polar orthorhombic ZrO2 (space group 29) with cation-site Sc at 6.25% and compensating O vacancies on 1.56% of the O sublattice, biaxially strained (0%) (001) film, one Zr30Sc2O63 special quasi-random supercell, monodomain state, direction 1 the long axis and direction 3 the polar axis, with P measured from fluorite / LDA (remark: not checked against measurements) / clamped-film piezoelectric coefficient d33,f along the film normal: -4.14 pm/V
GaN (wurtzite), In content 33.3% of cation sites, (0001) film, +2% epitaxial strain, one Ga32In16N48 SQS supercell, single-domain state / r2SCAN (remark: the same calculation in r2SCAN+rVV10 missed its lab check) / clamped-film piezoelectric coefficient d33,f along the film normal: 4.18 pm/V